First-principles data

- free-standing (100) slab of polar orthorhombic (Pca21) ZrO2 with 6 cation layers, polar c direction, ε∥ = +3% (biaxial), both faces bare: LDA on r2SCAN+rVV10 geometries (remark: not checked against measurements) parent-crystal energy at the film's strain, referenced to the bulk monoclinic P21/c phase at zero strain 169.5 meV per cation
- free-standing (011) slab of polar orthorhombic (Pca21) HfO2 with 8 cation layers, polar c direction, ε∥ = +1.5% (biaxial), both faces bare: LDA on r2SCAN+rVV10 geometries (remark: not checked against measurements) parent-crystal energy at the film's strain, referenced to the bulk monoclinic P21/c phase at zero strain 84.8 meV per cation
- a free-standing (001) film of 6 cation layers cut from polar orthorhombic (Pca21) Hf0.5Zr0.5O2, polar axis c, Hf and Zr in alternate planes, at +3% biaxial strain, bare, faces named by its polarization as cut: r2SCAN on r2SCAN+rVV10 geometries (remark: not checked against measurements) parent-crystal energy at the film's strain, referenced to the bulk monoclinic P21/c phase at zero strain 121.7 meV per cation